{"formula": "monoclinic HgF2·H2O", "sg": "P2_1/m, no. 11", "xc": "r2SCAN+rVV10", "net spin moment [μB/atom]": 0.00}
{"formula": "orthorhombic RuIr4Pd2Hg3Ga6", "sg": "Pmmm, no. 47", "xc": "DFT (r2SCAN)", "net spin moment [μB/atom]": 0.00}
{"formula": "tetragonal CsY18Au38", "sg": "P4/mmm, no. 123", "xc": "DFT (r2SCAN)", "net spin moment [μB/atom]": 0.00}
{"formula": "monoclinic NiTa24S49", "sg": "Cm, no. 8", "xc": "DFT (r2SCAN)", "remark": "the magnetic order is undecided", "net spin moment [μB/atom]": 0.03}
{"formula": "rhombohedral HgTiO3 (mercury titanate)", "sg": "R-3c, no. 167", "xc": "DFT (r2SCAN)", "net spin moment [μB/atom]": 0.00}
{"formula": "orthorhombic BaLu2Se4", "sg": "Pnma, no. 62", "xc": "DFT (r2SCAN)", "net spin moment [μB/atom]": 0.00}
{"formula": "tetragonal Ti2Ru2Rh2Al3", "sg": "I4/mmm, no. 139", "xc": "DFT (r2SCAN)", "net spin moment [μB/atom]": 0.00}
{"formula": "monoclinic Nb2Be17", "sg": "C2/m, no. 12", "xc": "DFT (r2SCAN)", "net spin moment [μB/atom]": 0.00}